Computed values

crystal  space group  system  functional  remark  result
CoInSi  P21/m  +2% biaxial strain in the (010) plane  DFT-HSE06  -  electronic DOS in a window of about ±0.2 eV centered on the Fermi energy 0.420 states/eV per atom; ΔE vs. the undeformed cell 7.199 meV/atom; average in-plane normal stress (+ tensile, − compressive) 3.873 GPa
SnTeHBr  R3m  -  HSE06+D3(BJ)  -  theoretical E_gap 0.00 eV
Sc-Ru-Ag compound Sc3RuAg2  No. 123  +2% uniaxial strain along [001]  PET-OMat-S (machine-learned potential)  -  ΔE vs. the undeformed cell 1.666 meV/atom; axial stress under uniaxial loading (tensile positive) 1.355 GPa
K-Sr-In compound K2SrIn  No. 123  -  HISS+SOC  doubtful  average electron speed at the Fermi level 3.176 10⁵ m/s